First-principles data

We ran transition-state theory on rev-vdW-DF2//r²SCAN+rVV10 on the reaction Ru(dmbd)(CO)3 → RuC9H10O3* (in which its C bonds to the surface's O; Ru(dmbd)(CO)3 = tricarbonyl(2,3-dimethylbutadiene)ruthenium) on bare amorphous HfO2 surface (1.19 nm² cell, gas at 10 Pa) (remark: this method missed its lab check on sticking probabilities; one patch of a glass that a learned potential made) and found that its Arrhenius E_a of the reaction from the adsorbed state at 250 °C is 0.55 eV, its log10(k/s⁻¹) from the adsorbed state at 250 °C is 6.4, its log10 of the reverse rate constant in s⁻¹ at 250 °C is 6.9 and its log₁₀ of the forward reaction rate per surface site (s⁻¹) at 250 °C, back reaction ignored is 0.7.